Calculated properties

| Formula | Space group | Case | Functional | Remark | Maximum zone-center phonon frequency (no LO-TO splitting) [cm^-1] |
|---|---|---|---|---|---|
| BaPbCdO2Br2 | Cm, no. 8 | - | HSE06 hybrid DFT | without LO-TO splitting | 504 |
| Cu3AgIn | Cm | at 10 GPa | r2SCAN meta-GGA | without LO-TO splitting | 228 |
| Ga7AlS8 | P3m1, no. 156 | +0.5% uniaxial strain parallel to [11-20] | r2SCAN+D3(BJ) | without LO-TO splitting | 464 |
| Rb2Li4PSb | Pmm2, no. 25 | cell parameters taken from Cs2Li4PSb | PBEsol+D4 | without LO-TO splitting | 439 |